First-principles data

formula; space group; theory; result; observed
anosovite-type Ta3N5; -; GGA-PBEsol; "density 10.04 g/cm³; energy above competing phases -3 meV/atom"; density = 9.85 g/cm³
KCa2Ta3O10; P21/m; r²SCAN; "shear modulus 50 GPa; Young's modulus 127 GPa"; -
SnSc2O; P3_121; r²SCAN; energy of formation -1.95 eV/atom; -
AuAl; P21/m; DFT-LDA; bulk modulus 84 GPa; -